Simulation summary

Within DFT (PBE), Al2InGaO6 (R3, No. 146) is found to have a calculated minimum direct band gap of 3.126 eV.

Within MACE-MPA-0 (machine-learned potential), a two-dimensional crystal of SnSiS2Se2 (+3% biaxial strain in its plane) is found to have a total energy per atom referenced to zero strain of 20.78 meV per atom and a mean in-plane stress (σxx + σyy)/2 (negative in compression) of 2.712 N/m.

rock-salt GeSe (Fm-3m, No. 225) was studied in DFT (PBEsol), where its VRH shear modulus G equals 49.66 GPa, its Young's modulus E in the Hill approximation equals 119.3 GPa, its C11 equals 188.0 GPa, its C12 equals 5.77 GPa, its C44 equals 32.28 GPa and its Poisson's ratio from the Hill-averaged bulk and shear moduli equals 0.201.

TaWMo2 (P2/m, No. 10) (-2% biaxial strain in the (001) plane) was studied in r2SCAN meta-GGA, where its cell volume per atom equals 15.9 A^3/atom.

Within GW (G0W0 from PBEsol), SnSiO4 (Cmmm) (-2% biaxial strain in the (001) plane) is found to have a calculated minimum direct band gap of 4.573 eV.

V2CN (R-3m) was studied in RPBE, where its density of states within about 0.2 eV of the Fermi energy equals 0.559 states/eV per atom and its ⟨vF⟩ equals 3.667 10⁵ m/s.

A two-dimensional crystal of SnCdSe2 was studied in HSE06@PBE, where its calculated minimum direct band gap equals 2.376 eV.

Zr2Ti2CrN5 (Immm) (+4.5% uniaxial strain along [100]) was studied in rSCAN, where its net magnetization equals 0.30 μ_B/atom.

CrO3 (Ama2, No. 40) was studied in r²SCAN+D3(BJ) (remark: doubtful), where its mean distance to the closest neighbouring atom equals 1.627 Å.

MgGaAlO4 (Imma, No. 74) was studied in PBE+D4, where its conduction-band effective mass equals 0.33 m_e.

Within SCAN, ZrWC2 (Pmm2, No. 25) (-2% uniaxial strain along [001]) is found to have a density of states within about 0.2 eV of the Fermi energy of 0.671 states/eV per atom and a ⟨vF⟩ of 3.148 10⁵ m/s.

Within PW91, ordered GeS0.5Se0.5 (Cc, No. 9) (remark: doubtful: it includes the strain energy of another functional's geometry) is found to have a heat of formation of -0.25 eV atom⁻¹.